DFT (LDA) predicts that Al1 B3 N4 (P-4m2) has an effective mass of electrons of 0.47 m_0.

DFT-PBE gives ordered Ga0.5Al0.5P (P3m1) (remark: doubtful: the k-points may have missed a band edge, or a crossing of bands) an effective mass of electrons of 0.15 m_0.

mBJ predicts that cubic Y2O3 (Ia-3) has an effective mass of electrons of 1.19 m_0.

DFT-PBEsol gives Cl6 Te1 Tl2 (Fm-3m) an effective mass of electrons of 0.43 m_0.